Calculated properties

[r²SCAN+rVV10] F4 In2 Pb1 [No. 139], free-standing 2D crystal, 1-layer slab: mean NN distance = 2.463 angstrom, vertical distance between the top and bottom atoms = 5.848 angstrom, lattice parameter a = 4.034 angstrom
[LDA] Cd2 Mg3 Se8 Zn3 [No. 6], antimony replacing selenium (SbSe) (site 7 of 8), 1 of 16 replaced (remark: doubtful: the moment doesn't fit the electron count, so bands are partly filled on this k-mesh): calculated max. energy gap near E_F = 0.329 eV, calculated gap between the highest occupied and lowest unoccupied levels = 0.000 eV